| formula | symmetry | system | method | remark | result |
|---|---|---|---|---|---|
| Co3 Cu5 Ni2 | P3m1, no. 156 | palladium on the copper site (site 2 of 5), 20% Pd | HISS | - | density of states within about 0.4 eV of the Fermi level 0.316 states/eV per atom; spin polarisation near the Fermi level -27.03 %; net spin moment of the cell 7.462 μB; largest spin moment on one atom 1.908 μB |
| C3 Si4 Sn3 | P1, no. 1 | neutral silicon vacancy defect (site 3 of 4), 30-atom cell | HSE06 hybrid DFT | doubtful: a label or description may not fit the structure that was computed | density of states within about 0.4 eV of the Fermi level 0.173 states/eV per atom |
| Ti3NiS6 | P-31c | Zr substituting for Ti (site 2 of 2), 1 in 12 | r2SCAN meta-GGA | - | density of states within about 0.4 eV of the Fermi level 0.444 states/eV per atom |
| HfTa2Nb2 | R-3m | neutral Nb vacancy, 35-atom cell | MGGAC | - | density of states within about 0.4 eV of the Fermi level 1.170 states/eV per atom |
| La2Rh3Co2B4 | Fmmm | neutral La vacancy, 33-atom cell | WC | - | density of states within about 0.4 eV of the Fermi level 0.332 states/eV per atom |
| Ga2 In9 Sn1 | Pmmm, no. 47 | - | r2SCAN+SOC | - | density of states within about 0.4 eV of the Fermi level 0.431 states/eV per atom |
| Ca2HfTaN4 | P2/m | C substituting for N (next to 3 Ca, 2 Hf and 1 Ta), 1 in 16 | HSE06 hybrid DFT | - | density of states within about 0.4 eV of the Fermi level 0.145 states/eV per atom |
| Pt2 Rh1 Sc1 | P4/mmm, no. 123 | neutral platinum-on-scandium antisite defect, 32-atom cell | DFT (PBEsol) | - | density of states within about 0.4 eV of the Fermi level 0.828 states/eV per atom |